Computed values

[Pb(HO2)(H2O)4]⁺ dissolved in water, roughly square pyramidal, singlet, ligand bound by 1 O, protonated at O; ligand, in any protonation state: peroxide; B3LYP-D4/C-PCM with no outer waters; Pb–O(ligand) distance: 2.306 Å; shortest Pb–O(water) distance: 2.596 Å; longest Pb–OH2 bond length: 2.755 Å
aqueous [Pb(HO2)(H2O2)(OH)], distorted trigonal pyramidal, singlet, ligand bound by 1 O and 1 OH, protonated at O ×2 and coordinated O; ligand, in any protonation state: peroxide; B3LYP-D4/C-PCM with no outer waters; Pb–O(ligand) distance: 2.268 Å; bond length from Pb to the ligand's OH: 2.697 Å; Pb–O(hydroxide) bond distance: 2.270 Å